Relaxed structures from a DFT study of these cases:
- an O vacancy with added N near the interface of amorphous HfO2 on amorphous SiO2
- an O vacancy near the interface of amorphous HfO2 on amorphous SiO2

They can include metastable forms and reference structures, such as a clean host or a free molecule. Learned potentials proposed many of the starting structures, and made any amorphous part.

A periodic cell (Hf40NO149Si35, charge +3, net moment 2 μB), relaxed in r2SCAN:
225
Lattice="11 0 0 0 11 0 0 0 24.3671" pbc="T T T"
O 7.004 3.684 0.092
Hf 8.014 7.375 0.112
Si 7.98 2.38 0.172
Hf 3.263 10.755 0.237
O 0.783 8.687 0.548
O 1.17 3.307 0.617
Hf 4.326 7.621 0.884
O 7.02 1.259 0.951
O 9.285 2.818 1.09
Hf 10.552 4.653 1.111
O 1.564 0.278 1.294
O 6.232 8.042 1.258
Hf 10.771 10.327 1.284
O 9.021 8.717 1.418
O 8.697 5.823 1.457
Hf 7.232 10.076 1.484
O 3.949 0.89 1.887
O 3.361 9.283 1.921
O 9.028 0.139 2.011
Hf 2.21 2.104 2.051
O 0.614 5.902 2.308
O 4.151 3.403 2.486
O 3.417 6.728 2.469
Hf 5.637 1.978 2.619
O 0.176 1.558 2.969
O 7.356 3.03 2.983
O 0.198 9.168 3.004
O 5.794 10.796 2.952
Hf 9.203 1.893 3.086
O 9.793 4.147 3.246
Hf 7.877 4.991 3.151
Hf 1.647 7.704 3.211
O 7.525 9.177 3.332
Hf 9.321 8.339 3.431
O 1.607 3.537 3.547
Hf 3.725 10.477 3.526
Hf 3.987 5.114 3.606
O 5.956 5.533 3.607
O 2.506 0.994 3.905
Hf 0.333 5.077 4.277
O 8.327 6.685 4.3
O 8.143 0.612 4.398
O 10.914 7.168 4.433
O 2.783 8.776 4.519
O 5.335 1.732 4.572
O 2.187 6.006 4.614
Hf 1.036 1.901 4.934
Hf 6.641 10.166 4.856
O 9.95 2.296 5.182
O 3.906 3.938 5.311
O 4.641 10.306 5.348
O 9.218 9.122 5.374
O 7.594 4.445 5.454
O 6.12 8.25 5.467
O 4.488 6.349 5.574
Hf 6.56 6.27 5.638
O 0.271 0.13 5.712
O 1.28 3.869 5.765
O 10.182 5.301 6.007
Hf 9.186 0.342 6.1
Hf 4.421 2.266 6.225
Hf 9.841 7.332 6.236
Hf 4.136 8.423 6.167
O 2.431 1.649 6.527
Hf 9.05 3.626 6.532
Hf 2.837 5.259 6.558
O 7.165 10.748 6.758
O 8.043 6.81 7.044
O 0.478 8.102 7.118
O 8.426 1.838 7.218
Hf 0.864 10.132 7.31
O 3.237 7.021 7.524
O 2.791 9.652 7.504
O 5.897 2.745 7.576
O 0.07 3.128 7.79
O 9.841 10.39 7.814
O 3.447 3.719 7.875
O 1.273 5.525 7.933
O 4.462 0.784 7.981
O 5.121 8.712 7.986
O 5.86 5.715 8.066
Hf 6.863 0.996 8.348
Hf 1.813 2.353 8.376
O 8.862 4.25 8.466
O 0.995 0.554 8.777
Hf 1.646 7.406 8.755
Hf 7.829 6.023 8.922
N 3.699 1.183 9.053
Hf 5.129 3.952 9.242
Hf 10.845 4.66 9.193
O 9.847 6.525 9.171
Hf 4.068 10.025 9.181
Hf 4.948 7.215 9.342
O 0.457 8.98 9.591
O 6.137 10.443 9.621
O 8.455 1.145 9.676
O 6.956 7.535 9.839
O 3.161 8.291 9.768
Hf 10.134 10.768 9.803
O 3.881 5.647 9.941
O 5.995 2.166 10.085
O 1.412 3.474 10.164
O 6.903 4.586 10.161
O 1.079 6.2 10.436
Hf 8.047 2.94 10.636
O 9.086 9.239 10.666
O 9.911 3.704 10.854
Hf 10.438 7.645 10.902
O 3.974 3.51 10.964
Hf 7.093 9.315 11.041
O 10.77 0.878 11.224
O 5.119 8.38 11.21
O 3.822 10.554 11.293
Hf 4.331 1.597 11.442
Hf 2.619 5.006 11.469
O 8.99 6.61 11.846
Hf 0.346 2.59 11.887
O 7.36 10.903 12.143
Si 4.181 9.258 12.238
O 2.426 1.831 12.27
O 7.887 2.446 12.479
O 0.404 7.859 12.552
O 1.085 4.337 12.93
O 5.48 1.567 12.955
O 3.546 5.854 12.961
O 7.283 8.176 12.959
O 2.959 8.61 13.042
Si 7.064 1.175 13.088
Si 8.419 7.006 13.294
O 5.261 9.712 13.379
O 0.405 1.9 13.749
Si 1.926 1.391 13.811
O 2.058 10.817 13.937
O 7.733 5.807 14.11
Si 0.094 7.592 14.116
O 9.698 4.155 14.223
Si 6.197 8.637 14.161
O 9.485 7.756 14.257
Si 0.291 4.553 14.414
Si 4.359 5.998 14.363
O 5.385 7.279 14.376
Si 2.338 9.315 14.395
O 7.483 0.876 14.599
O 5.106 4.574 14.577
O 0.5 6.132 14.623
O 2.884 2.146 14.838
O 0.973 8.661 14.929
Si 8.442 4.732 15.119
O 7.084 9.349 15.297
O 3.435 9.268 15.567
O 7.264 3.777 15.718
O 3.49 6.262 15.716
O 0.752 3.859 15.785
Si 7.702 10.813 15.784
Si 5.645 3.885 15.959
O 4.996 2.425 16.26
O 9.249 10.876 16.26
Si 3.442 1.984 16.357
O 9.16 5.454 16.367
O 0.337 1.426 16.836
O 3.11 0.495 16.854
Si 3.378 9.929 17.05
O 6.857 0.247 17.074
Si 0.933 2.936 17.105
O 5.099 4.814 17.188
Si 4.213 6.188 17.184
O 2.54 2.915 17.328
O 5.312 7.351 17.436
Si 10.045 0.649 17.458
O 4.776 9.835 17.765
Si 8.944 5.722 17.945
O 2.359 9.073 17.96
O 9.184 1.802 18.239
O 7.605 6.527 18.173
Si 6.186 10.359 18.228
O 3.093 6.469 18.32
O 0.197 3.47 18.453
O 10.19 6.581 18.484
Si 6.444 7.508 18.587
O 7.032 9.02 18.57
O 10.402 10.568 18.612
O 8.746 4.338 18.741
Si 2.596 7.864 19.026
Si 9.722 3.107 19.052
O 5.988 0.262 19.529
O 1.219 7.581 19.756
Si 10.669 7.235 19.869
O 5.907 7.105 20.071
Si 9.901 10.206 20.11
O 3.644 8.368 20.177
O 9.88 8.6 20.257
O 8.434 10.781 20.463
Si 7.03 0.53 20.709
O 9.688 2.891 20.678
O 7.208 2.12 20.815
O 10.449 6.162 21.08
Si 4.72 7.557 21.075
O 10.932 10.908 21.161
Si 8.37 2.881 21.625
O 3.929 6.297 21.721
O 7.816 4.345 22.035
O 6.339 0.007 22.072
O 5.39 8.508 22.245
Si 0.409 0.352 22.618
O 0.966 1.892 22.642
Si 10.649 6.585 22.624
O 1.022 7.51 22.597
O 5.181 4.225 22.68
O 2.571 4.14 22.82
Si 3.867 5.159 22.879
O 8.553 2.068 23.05
Si 6.104 9.746 23.009
O 1.712 10.303 22.985
Si 6.669 4.629 23.152
O 9.419 7.457 23.155
Si 1.936 2.84 23.543
Si 1.577 8.674 23.523
O 6.745 6.162 23.591
O 10.767 5.342 23.68
O 10.4 0.019 23.814
O 7.473 9.351 23.808
O 3.167 8.632 23.861
O 3.041 1.832 24.197
O 3.933 5.936 24.299
O 5.224 10.257 24.312

A periodic cell (Hf40NO149Si35, charge +1, net moment 2 μB), relaxed in r2SCAN:
225
Lattice="11 0 0 0 11 0 0 0 24.3671" pbc="T T T"
O 7.034 3.695 0.079
Si 7.995 2.382 0.185
Hf 8.042 7.36 0.153
Hf 3.328 10.766 0.218
O 1.206 3.288 0.564
O 0.835 8.738 0.615
O 7.027 1.268 0.939
Hf 4.341 7.604 0.893
O 9.306 2.809 1.091
Hf 10.6 4.62 1.155
O 6.251 8.023 1.232
O 1.658 0.287 1.284
O 9.037 8.718 1.417
Hf 10.835 10.424 1.404
O 8.722 5.835 1.501
Hf 7.26 10.083 1.478
O 4.014 0.903 1.854
O 3.458 9.294 1.871
O 9.008 0.143 1.999
Hf 2.273 2.131 2.032
O 0.651 5.882 2.3
O 4.17 3.389 2.507
O 3.438 6.715 2.468
Hf 5.665 1.961 2.681
O 0.148 1.393 2.926
O 5.834 10.8 2.941
O 7.372 3.033 2.982
O 0.197 9.152 3.03
Hf 9.219 1.887 3.106
O 9.817 4.132 3.244
Hf 7.908 4.986 3.211
Hf 1.616 7.642 3.199
O 7.527 9.137 3.311
O 1.52 3.472 3.393
Hf 9.326 8.3 3.42
Hf 3.738 10.466 3.49
Hf 4.017 5.102 3.648
O 5.981 5.523 3.627
O 2.553 1.017 3.878
Hf 0.386 4.987 4.341
O 8.344 6.679 4.346
O 8.154 0.6 4.372
O 10.916 7.109 4.414
O 2.77 8.754 4.46
O 5.367 1.705 4.627
O 2.191 5.977 4.592
Hf 1.102 1.958 4.917
Hf 6.666 10.109 4.854
O 9.979 2.315 5.173
O 4.672 10.211 5.249
O 3.907 3.901 5.31
O 9.248 9.111 5.334
O 7.633 4.436 5.458
O 6.135 8.19 5.465
O 4.475 6.307 5.562
O 0.287 0.157 5.677
Hf 6.545 6.23 5.694
O 1.289 3.837 5.839
O 10.183 5.298 6.041
Hf 9.2 0.345 6.072
Hf 4.113 8.378 6.115
Hf 9.83 7.309 6.218
Hf 4.454 2.217 6.309
O 2.438 1.615 6.53
Hf 2.773 5.184 6.549
Hf 9.076 3.614 6.586
O 7.256 10.67 6.722
O 8.045 6.812 7.064
O 0.461 8.076 7.124
O 8.367 1.83 7.158
Hf 0.861 10.122 7.246
O 2.792 9.68 7.371
O 3.167 7.018 7.461
O 4.791 0.596 7.645
O 5.915 2.859 7.609
O 9.845 10.378 7.776
O 3.433 3.697 7.892
O 5.093 8.73 7.927
O 10.892 3.081 7.972
O 1.259 5.491 8.015
O 5.832 5.761 8.059
Hf 6.782 0.978 8.256
Hf 1.748 2.394 8.291
O 8.764 4.254 8.506
O 0.977 0.542 8.7
Hf 1.653 7.412 8.765
Hf 7.782 6.041 8.937
Hf 4.081 10.217 8.977
Hf 5.105 3.983 9.249
Hf 10.793 4.665 9.24
O 9.79 6.521 9.237
Hf 4.901 7.306 9.348
N 3.35 1.393 9.414
O 8.432 1.138 9.649
O 0.434 8.977 9.585
O 6.129 10.423 9.595
O 3.173 8.422 9.684
O 6.926 7.577 9.833
Hf 10.105 10.799 9.752
O 3.82 5.717 9.92
O 5.947 2.173 10.087
O 1.378 3.541 10.211
O 6.848 4.619 10.193
O 1.066 6.272 10.485
Hf 7.993 2.931 10.577
O 9.062 9.273 10.649
O 9.853 3.707 10.889
Hf 10.424 7.688 10.902
O 3.972 3.575 11.008
Hf 7.064 9.333 11.017
O 10.824 0.877 11.172
O 3.889 10.578 11.242
O 5.11 8.322 11.273
Hf 2.58 5.041 11.444
Hf 4.286 1.637 11.48
Hf 0.308 2.606 11.855
O 8.992 6.648 11.901
Si 4.172 9.288 12.199
O 7.333 10.904 12.153
O 2.4 1.845 12.313
O 7.875 2.446 12.439
O 0.358 7.946 12.578
O 1.051 4.346 12.932
O 5.476 1.585 13
O 3.492 5.894 12.972
O 7.271 8.21 12.983
O 2.924 8.688 13.018
Si 7.055 1.192 13.074
Si 8.409 7.056 13.333
O 5.223 9.74 13.383
O 0.344 1.938 13.746
Si 1.858 1.42 13.827
O 1.956 10.848 13.999
Si 0.07 7.623 14.128
O 9.658 4.165 14.232
O 7.719 5.863 14.164
Si 6.164 8.67 14.15
O 9.466 7.804 14.315
Si 0.254 4.562 14.393
Si 4.322 6.035 14.352
O 5.354 7.309 14.386
Si 2.313 9.347 14.388
O 7.522 0.901 14.586
O 5.073 4.609 14.576
O 0.448 6.144 14.605
O 2.82 2.162 14.867
O 0.989 8.641 14.966
Si 8.421 4.754 15.133
O 7.043 9.381 15.303
O 3.423 9.318 15.559
O 7.232 3.803 15.724
O 3.467 6.291 15.722
O 0.721 3.886 15.781
Si 7.687 10.836 15.772
Si 5.614 3.913 15.948
O 4.956 2.458 16.26
O 9.227 10.868 16.294
Si 3.404 2.011 16.369
O 9.161 5.431 16.398
O 0.308 1.449 16.837
O 3.094 0.526 16.896
Si 3.366 9.956 17.047
O 6.832 0.288 17.055
Si 0.898 2.965 17.095
O 5.08 4.838 17.189
Si 4.202 6.216 17.177
O 2.503 2.944 17.343
O 5.309 7.373 17.422
Si 10.03 0.659 17.472
O 4.766 9.856 17.762
Si 8.939 5.724 17.966
O 2.358 9.09 17.963
O 9.16 1.812 18.245
O 7.615 6.563 18.157
Si 6.178 10.391 18.209
O 3.094 6.493 18.325
O 0.159 3.496 18.443
O 10.195 6.56 18.52
O 7.028 9.051 18.544
Si 6.446 7.537 18.567
O 10.425 10.601 18.637
O 8.708 4.349 18.774
Si 2.599 7.887 19.034
Si 9.696 3.117 19.06
O 5.989 0.289 19.515
O 1.223 7.603 19.765
Si 10.679 7.233 19.897
O 5.913 7.125 20.047
Si 9.908 10.209 20.126
O 3.654 8.385 20.177
O 9.875 8.6 20.246
O 8.432 10.782 20.433
Si 7.035 0.536 20.699
O 9.695 2.887 20.68
O 7.222 2.123 20.814
O 10.485 6.169 21.113
Si 4.734 7.566 21.069
O 10.908 10.886 21.212
Si 8.381 2.879 21.639
O 3.949 6.294 21.693
O 7.834 4.348 22.023
O 6.357 10.993 22.052
O 5.419 8.51 22.225
O 0.993 1.877 22.607
Si 0.426 0.341 22.66
O 5.209 4.233 22.659
Si 10.662 6.585 22.669
O 1.026 7.52 22.655
O 2.596 4.129 22.766
Si 3.885 5.155 22.858
Si 6.148 9.733 23.004
O 1.732 10.295 22.988
O 8.565 2.065 23.052
Si 6.693 4.639 23.15
O 9.419 7.456 23.156
Si 1.972 2.825 23.504
O 6.766 6.17 23.579
Si 1.595 8.687 23.577
O 10.771 5.339 23.713
O 3.199 8.623 23.849
O 7.513 9.339 23.791
O 10.451 0.045 23.887
O 3.1 1.827 24.124
O 3.932 5.925 24.274
O 5.279 10.261 24.292

A periodic cell (Hf40NO149Si35, charge +3), relaxed in r2SCAN:
225
Lattice="11 0 0 0 11 0 0 0 24.3671" pbc="T T T"
O 7.048 3.657 0.107
Hf 8.028 7.347 0.137
Si 8.01 2.344 0.198
Hf 3.322 10.779 0.201
O 1.23 3.3 0.529
Hf 4.356 7.62 0.807
O 0.935 8.71 0.805
O 7.018 1.25 0.968
O 9.323 2.737 1.124
Hf 10.596 4.568 1.132
O 6.251 8.032 1.24
O 1.666 0.384 1.329
O 8.708 5.793 1.462
O 8.985 8.669 1.465
Hf 7.218 10.046 1.484
Hf 10.855 10.512 1.53
O 4.046 0.936 1.821
O 3.494 9.344 1.828
Hf 2.384 2.228 1.973
O 8.95 0.096 2.057
O 0.641 5.86 2.255
O 3.411 6.757 2.374
O 4.161 3.442 2.479
Hf 5.676 1.973 2.619
O 7.335 3.079 2.982
O 5.79 10.805 2.96
Hf 9.163 1.861 3.15
Hf 1.536 7.662 3.054
O 0.153 9.2 3.108
O 0 1.106 3.153
Hf 7.904 5.021 3.159
O 1.331 3.361 3.289
O 9.761 4.125 3.251
O 7.455 9.158 3.38
Hf 9.274 8.383 3.45
Hf 3.704 10.491 3.46
Hf 4.037 5.22 3.55
O 5.985 5.617 3.6
O 2.555 1.076 3.843
Hf 0.377 4.939 4.276
O 8.311 6.721 4.348
O 10.878 7.095 4.342
O 8.107 0.624 4.45
O 2.787 8.731 4.368
O 2.172 5.947 4.491
O 5.41 1.708 4.584
Hf 1.064 1.856 4.944
Hf 6.576 10.179 4.872
O 9.93 2.313 5.193
O 3.997 3.968 5.244
O 4.556 10.311 5.322
O 4.397 6.399 5.448
O 9.234 9.182 5.43
O 7.546 4.463 5.493
O 6.044 8.274 5.569
O 1.334 3.79 5.732
Hf 6.483 6.288 5.654
O 10.177 5.243 5.997
O 0.248 0.243 6.133
Hf 9.169 0.343 6.127
Hf 9.802 7.263 6.128
Hf 3.994 8.438 6.071
Hf 4.473 2.321 6.178
Hf 2.772 5.204 6.423
O 2.576 1.641 6.482
Hf 9.008 3.633 6.526
O 7.143 10.747 6.741
O 8.031 6.838 7.01
O 8.358 1.856 7.183
O 0.273 8.073 7.167
O 2.447 9.4 7.359
O 3.281 6.953 7.511
O 5.866 2.815 7.596
O 3.381 3.774 7.81
O 1.218 5.495 7.838
Hf 0.529 10.068 7.773
O 5.819 5.805 7.924
O 0.041 2.961 7.964
O 4.867 9.003 8.043
O 9.636 10.67 8.223
O 4.603 0.757 8.32
Hf 6.846 1.008 8.275
Hf 1.853 2.366 8.28
O 8.852 4.269 8.504
Hf 1.609 7.338 8.644
Hf 7.777 6.054 8.826
O 1.762 0.413 8.854
Hf 3.433 10.106 8.994
Hf 4.959 3.951 9.218
Hf 10.88 4.652 9.159
O 9.795 6.481 9.237
Hf 4.849 7.309 9.196
N 4.28 1.708 9.354
O 0.48 8.866 9.565
O 7.019 10.412 9.591
O 8.176 1.718 9.727
O 6.895 7.549 9.757
O 3.054 8.281 9.776
O 3.876 5.655 9.908
O 5.583 1.95 10.015
O 1.526 3.44 10.143
O 6.748 4.615 10.091
Hf 9.17 10.96 10.189
O 1.094 6.14 10.363
Hf 8.168 3.369 10.743
O 9.037 9.021 10.84
O 10.664 0.913 10.921
O 10.069 3.832 10.92
Hf 10.485 7.589 10.909
Hf 7.014 9.129 11.106
O 3.967 10.542 11.116
O 3.994 3.55 11.176
O 5.071 8.206 11.158
Hf 2.61 5.049 11.474
Hf 4.204 1.597 11.645
Hf 0.411 2.502 11.76
O 9.09 6.43 11.918
O 7.792 10.961 11.982
Si 4.234 9.24 12.094
O 2.306 1.573 12.335
O 7.874 2.549 12.463
O 0.539 7.704 12.55
O 5.63 1.356 12.892
O 1.117 4.205 12.896
Si 7.25 1.141 12.981
O 3.468 5.942 12.99
O 7.404 8.065 12.989
O 3.02 8.807 13.012
O 5.522 9.654 13.065
Si 8.539 6.907 13.345
O 0.236 1.867 13.657
Si 1.705 1.268 13.884
Si 0.22 7.426 14.108
Si 6.276 8.594 14.094
O 1.658 10.707 14.116
O 9.659 4.088 14.2
O 7.76 5.801 14.211
O 5.344 7.331 14.32
O 9.619 7.678 14.271
Si 0.272 4.392 14.362
Si 4.331 6.036 14.358
Si 2.344 9.298 14.422
O 7.678 0.802 14.488
O 5.094 4.612 14.541
O 0.536 5.951 14.61
O 2.769 1.985 14.836
O 1.167 8.379 14.982
Si 8.452 4.662 15.157
O 7.098 9.341 15.243
O 3.521 9.407 15.51
O 0.698 3.69 15.737
O 7.235 3.722 15.698
O 3.516 6.298 15.738
Si 7.75 10.792 15.736
Si 5.62 3.878 15.911
O 4.932 2.427 16.145
Si 3.401 1.956 16.348
O 9.253 10.792 16.338
O 9.205 5.314 16.42
O 6.808 0.269 16.943
O 0.346 1.341 16.881
O 3.143 0.502 16.965
Si 0.905 2.871 17.112
Si 3.426 9.931 17.055
O 5.102 4.782 17.165
Si 4.259 6.182 17.193
O 2.516 2.916 17.302
O 5.389 7.321 17.401
Si 10.054 0.579 17.526
O 4.816 9.791 17.773
O 2.409 9.019 17.907
Si 8.987 5.66 17.985
O 7.689 6.542 18.161
Si 6.232 10.377 18.152
O 9.178 1.746 18.27
O 3.162 6.456 18.348
O 0.171 3.429 18.446
O 10.259 6.48 18.527
Si 6.524 7.535 18.543
O 7.114 9.049 18.456
O 10.45 10.54 18.699
O 8.727 4.294 18.8
Si 2.642 7.855 19.029
Si 9.71 3.058 19.082
O 6.061 0.298 19.44
O 1.26 7.592 19.761
Si 10.725 7.185 19.896
O 5.982 7.18 20.034
O 3.687 8.374 20.171
Si 9.908 10.138 20.178
O 9.886 8.527 20.262
O 8.432 10.715 20.466
Si 7.048 0.505 20.679
O 9.713 2.842 20.705
O 7.24 2.087 20.832
Si 4.774 7.55 21.05
O 10.553 6.128 21.123
O 10.871 10.809 21.301
O 4.008 6.248 21.636
Si 8.395 2.846 21.656
O 6.31 10.949 21.999
O 7.845 4.313 22.056
O 5.425 8.453 22.266
O 0.963 1.842 22.632
Si 0.374 0.315 22.733
O 2.594 4.116 22.712
O 5.213 4.186 22.687
Si 10.647 6.553 22.677
Si 3.896 5.131 22.817
O 0.98 7.521 22.767
Si 6.146 9.717 22.989
O 8.578 2.025 23.072
O 9.387 7.416 23.134
O 1.675 10.279 23.099
Si 6.694 4.599 23.173
Si 1.971 2.819 23.459
O 6.743 6.128 23.623
O 10.738 5.295 23.708
Si 1.574 8.671 23.683
O 3.192 8.632 23.826
O 7.51 9.341 23.795
O 10.427 0.03 23.99
O 3.115 1.847 24.1
O 3.917 5.928 24.226
O 5.27 10.256 24.276

A periodic cell (Hf40NO149Si35, charge +2, net moment 1 μB), relaxed in r2SCAN:
225
Lattice="11 0 0 0 11 0 0 0 24.3671" pbc="T T T"
O 7.037 3.676 0.095
Si 8.012 2.372 0.186
Hf 8.062 7.35 0.159
Hf 3.348 10.754 0.201
O 1.219 3.276 0.575
O 0.859 8.701 0.618
Hf 4.376 7.597 0.88
O 7.056 1.251 0.954
O 9.325 2.804 1.091
Hf 10.615 4.616 1.139
O 1.679 0.258 1.29
O 6.282 8.03 1.265
O 9.06 8.703 1.436
Hf 10.857 10.393 1.383
O 8.753 5.817 1.502
Hf 7.284 10.068 1.485
O 4.031 0.892 1.849
O 3.472 9.27 1.856
O 9.048 0.13 2.007
Hf 2.284 2.105 2.026
O 0.691 5.839 2.31
O 4.205 3.374 2.506
O 3.467 6.704 2.462
Hf 5.694 1.942 2.674
O 0.19 1.414 2.923
O 5.845 10.787 2.933
O 7.398 3.03 2.978
O 0.231 9.142 3.034
Hf 9.259 1.883 3.091
Hf 7.937 4.967 3.205
Hf 1.633 7.618 3.167
O 9.848 4.119 3.254
O 1.582 3.453 3.449
Hf 9.366 8.323 3.438
O 7.579 9.176 3.354
Hf 3.747 10.44 3.468
Hf 4.05 5.083 3.616
O 6.01 5.543 3.601
O 2.582 0.993 3.868
Hf 0.421 4.95 4.348
O 8.185 0.618 4.376
O 8.37 6.695 4.36
O 10.935 7.07 4.399
O 2.774 8.731 4.444
O 5.439 1.684 4.64
O 2.223 5.944 4.595
Hf 1.156 1.928 4.923
Hf 6.664 10.156 4.857
O 10.022 2.308 5.197
O 4.666 10.22 5.242
O 3.997 3.933 5.322
O 7.64 4.447 5.432
O 6.157 8.224 5.444
O 9.353 9.111 5.391
O 4.505 6.34 5.56
Hf 6.567 6.268 5.631
O 0.337 0.121 5.655
O 1.355 3.801 5.932
O 10.214 5.25 6.045
Hf 9.238 0.368 6.058
Hf 4.121 8.389 6.092
Hf 9.814 7.242 6.193
Hf 4.521 2.225 6.313
O 2.52 1.657 6.501
Hf 2.841 5.218 6.514
Hf 9.047 3.603 6.589
O 7.316 10.649 6.729
O 8.03 6.787 7.062
O 0.456 7.984 7.128
O 8.366 1.82 7.156
Hf 0.844 9.984 7.17
O 2.782 9.703 7.305
O 3.124 7.034 7.437
O 4.815 0.647 7.687
O 5.969 2.88 7.658
O 9.982 10.564 7.831
O 3.511 3.723 7.898
O 5.068 8.707 7.905
O 10.814 3.062 7.975
Hf 1.746 2.669 8.141
O 1.314 5.375 8.065
O 5.797 5.769 8.131
Hf 6.787 0.952 8.25
O 8.728 4.262 8.509
O 1.217 0.594 8.628
Hf 1.651 7.353 8.8
Hf 7.746 6.047 8.949
Hf 4.07 10.233 8.923
N 2.482 0.848 9.117
O 9.77 6.519 9.233
Hf 5.111 4.008 9.273
Hf 10.737 4.663 9.254
Hf 4.878 7.328 9.36
O 0.391 8.968 9.559
O 6.151 10.401 9.56
O 8.407 1.127 9.685
O 3.127 8.45 9.658
Hf 10.016 10.752 9.815
O 3.76 5.76 9.932
O 6.901 7.578 9.869
O 5.857 2.147 10.134
O 1.369 3.548 10.181
O 6.847 4.609 10.232
O 1.016 6.259 10.505
Hf 7.974 2.928 10.593
O 9.014 9.26 10.704
O 9.841 3.669 10.88
Hf 10.398 7.673 10.917
O 3.936 3.592 11
Hf 7.006 9.352 11.043
O 10.953 0.846 11.057
O 3.952 10.707 11.188
O 5.058 8.389 11.251
Hf 2.546 5.057 11.465
Hf 4.341 1.72 11.597
Hf 0.333 2.587 11.813
O 8.968 6.652 11.917
O 7.269 10.961 12.142
Si 4.149 9.388 12.168
O 2.406 1.856 12.335
O 7.874 2.471 12.456
O 0.346 7.958 12.571
O 1.017 4.339 12.904
O 3.442 5.926 12.986
O 7.24 8.231 12.989
O 2.885 8.805 12.962
Si 7.061 1.227 13.115
O 5.484 1.682 13.113
Si 8.383 7.078 13.348
O 5.21 9.788 13.359
O 0.304 1.944 13.701
Si 1.823 1.444 13.843
O 1.881 10.877 14.044
Si 0.056 7.627 14.124
O 9.617 4.178 14.212
O 7.691 5.895 14.185
Si 6.125 8.701 14.151
O 9.454 7.832 14.308
Si 0.214 4.557 14.373
Si 4.285 6.062 14.363
O 5.3 7.349 14.366
Si 2.29 9.38 14.384
O 7.564 0.902 14.598
O 5.042 4.637 14.571
O 0.421 6.139 14.573
O 2.785 2.19 14.874
O 0.996 8.624 14.959
Si 8.394 4.766 15.133
O 7.008 9.403 15.303
O 3.418 9.349 15.535
O 7.201 3.811 15.706
O 3.441 6.314 15.736
O 0.69 3.878 15.753
Si 7.69 10.836 15.792
Si 5.586 3.93 15.942
O 4.928 2.475 16.25
O 9.227 10.844 16.312
Si 3.378 2.029 16.376
O 9.15 5.422 16.397
O 0.291 1.457 16.826
O 3.072 0.541 16.891
Si 3.362 9.972 17.036
O 6.835 0.311 17.064
Si 0.87 2.977 17.085
O 5.063 4.852 17.186
Si 4.187 6.23 17.189
O 2.474 2.965 17.342
O 5.296 7.389 17.42
Si 10.027 0.657 17.48
O 4.768 9.883 17.737
Si 8.925 5.724 17.966
O 2.369 9.094 17.953
O 7.609 6.579 18.14
O 9.149 1.808 18.247
Si 6.173 10.408 18.213
O 3.088 6.5 18.345
O 0.128 3.515 18.425
O 10.187 6.554 18.517
O 7.02 9.064 18.539
Si 6.439 7.549 18.56
O 10.438 10.606 18.644
O 8.679 4.351 18.774
Si 2.595 7.901 19.041
Si 9.674 3.123 19.055
O 5.984 0.294 19.527
O 1.209 7.631 19.758
Si 10.67 7.238 19.889
O 5.91 7.132 20.039
Si 9.908 10.207 20.126
O 3.649 8.392 20.191
O 9.855 8.598 20.241
O 8.439 10.797 20.431
Si 7.038 0.54 20.704
O 9.688 2.894 20.676
O 7.214 2.128 20.834
O 10.489 6.17 21.105
Si 4.736 7.565 21.069
O 10.916 10.869 21.215
Si 8.383 2.882 21.644
O 3.958 6.29 21.695
O 7.843 4.35 22.049
O 6.373 10.982 22.061
O 5.437 8.494 22.234
O 1 1.867 22.615
O 1.042 7.51 22.647
Si 0.438 0.329 22.656
O 5.216 4.228 22.672
Si 10.678 6.576 22.659
O 2.603 4.121 22.772
Si 3.89 5.15 22.859
Si 6.169 9.719 23.005
O 1.744 10.283 22.996
O 8.58 2.061 23.056
Si 6.696 4.63 23.171
O 9.438 7.44 23.168
Si 1.98 2.817 23.506
O 6.766 6.157 23.625
Si 1.617 8.669 23.572
O 10.797 5.329 23.704
O 3.221 8.614 23.84
O 7.534 9.326 23.801
O 10.463 0.028 23.885
O 3.104 1.817 24.133
O 3.936 5.92 24.277
O 5.299 10.242 24.3
